Computed values

MgV2Ga4 (I4/mmm, tetragonal); r²SCAN; Bader partial charge averaged over Mg sites 1.62 e; Bader partial charge averaged over V sites 0.70 e; Bader partial charge averaged over Ga sites -0.76 e
C20H14O10Zn (P-1, triclinic); r2SCAN+rVV10 shifted to the HSE06 gap; zero-frequency electronic refractive index 1.87; high-frequency relative permittivity 3.51; index of refraction at 589 nm 1.96; long-wavelength Δn 0.606; refractive-index anisotropy at 589 nm 0.751; Abbe number (νd) 11
Zr3RhS (Cmcm, orthorhombic); r²SCAN; reflectivity at 450 nm 42 %; reflectivity at 550 nm 54 %; reflectivity at 633 nm 56 %; reflectivity at 650 nm 57 %
Ba2BeUS5 (Cmc2_1, orthorhombic); r2SCAN+rVV10; electron mass parallel to the a-axis 3.7 m_e; conduction-band effective mass along c 50 m_e
Pt3B (P6_322, hexagonal); r²SCAN; Pt–B nearest-neighbor distance 2.12 angstrom
CaRh2GaSn (P4/nmm, tetragonal); r²SCAN; Ga NQCC (absolute value) 5.84 MHz; Ga NQR frequency ν_NQR (highest line) 2.92 MHz; electric field gradient (EFG) Vzz at tin nuclei -7.53 ×10²¹ V/m²; tin electric field gradient (EFG) asymmetry parameter 0.00
Zr3Rh2Ga4 (P-6, hexagonal); r²SCAN; C11 217 GPa; C12 89.8 GPa; C13 134 GPa; C33 165 GPa; C44 83.9 GPa
BaHg2O2Cl2 (P4/mbm, tetragonal); r²SCAN; in-plane (ab) electron effective mass 0.36 m_e; conduction-band effective mass along c 0.56 m_e